Computed values

Crystal, Functional, Remark, Closest Si(ads)–Ti(surf) contact [Å], Shortest Si_ads–Si_surf distance [Å], Closest Cl(ads)–Ti(surf) contact [Å], F-Si bond length of the adsorbed species [Å], d_max(Si-Cl) within the adsorbate [Å]
SiCl2F on (131)-oriented C54 TiSi2 with a mixed Si/Ti terminating layer (crystal axes chosen so that a < b < c), rev-vdW-DF2, "some starts fell apart, so it may be short-lived", 2.55, 2.82, 2.42, 1.61, 2.36